Formula & System & Functional & Remark & Result \\
\hline
sapphire (Al2O3) & C_Al defect, charge +2, spin 1/2, about C1 symmetry, nucleus: C with 3 O at 1.29 to 1.30 Å, part of the defect, 2.85 Å from the atom with the most spin & HSE06 & - & isotropic ¹³C hyperfine coupling constant -0.10 MHz; dipolar ¹³C hyperfine coupling constant T (A∥ = a_iso + 2T) 0.80 MHz; atomic spin population (Voronoi partitioning) 0.000 electrons \\
interstitial O in amorphous Ga-Zn oxide (Ga:Zn = 2:1) & at a site where it rests at charge 0 as a peroxide ion, with O bonded to Ga at 1.90 Å, Zn at 2.15 Å, Zn at 2.31 Å, and O bonded to Zn at 2.01 Å, Zn at 2.04 Å & DD-PBE0 & a learned potential made the glass; not checked against measurements, and a related check on crystals missed; a single hole may be bound too weakly; one site in one model & effective U parameter (correlation energy) -0.21 eV \\